Calculated properties

When Rb₂TeCl₃Br₃ (R3m, no. 160) (uniaxially strained by +1.5% along [112̄0]) is calculated with GGA-PBEsol, the strain energy is 0.284 meV per atom and the σ_uniaxial (tensile > 0) is 0.223 GPa.

We ran GGA-PBEsol on a sheet of GaAsP2 (+0.75% uniaxial strain along a shortest lattice vector) and found that its strain energy is 0.480 meV per atom and its σ_2D (uniaxial, tensile positive) is 0.565 N/m.

We ran GGA-PBE on ZnMgO₂ (P4/mmm, no. 123) (uniaxially strained by +2% along [100]) and found that its strain energy is 3.597 meV per atom and its σ_uniaxial (tensile > 0) is 4.354 GPa.

When HgCd₄Te₅ (Imm2, no. 44) (uniaxial strain ∥ [100]: +1.5%, transverse dimensions constant) is calculated with SevenNet-l3i5 (machine-learned potential), the strain energy is 1.349 meV per atom and the σ_uniaxial (tensile > 0) is 0.778 GPa.

When PtTiRb₄Br₁₂ (P3̄m1, no. 164) (+0.8% (0001) biaxial strain) is calculated with GGA-PBEsol, the strain energy is 0.371 meV per atom and the mean in-plane stress σ_∥ (positive = tensile) is 0.286 GPa.

We ran PET-OMat-S (machine-learned potential) on a 2D sheet of W₂SSe₃ (both in-plane lattice constants changed by +0.5%) and found that its strain energy is 0.612 meV per atom and its mean in-plane 2D stress (positive = tensile) is 0.605 N/m.

When niobium pentoxide (Pmmn, no. 59) (uniaxial strain ∥ [001]: +2%, transverse dimensions constant) is calculated with GGA-PBEsol, the strain energy is 3.792 meV per atom and the σ_uniaxial (tensile > 0) is 4.006 GPa.

We ran MACE-MPA-0 (machine-learned potential) on InAl3N4 (P3m1) (-0.5% biaxial strain in the (0001) plane) and found that its strain energy is 0.700 meV per atom and its mean in-plane stress σ_∥ (positive = tensile) is -1.901 GPa.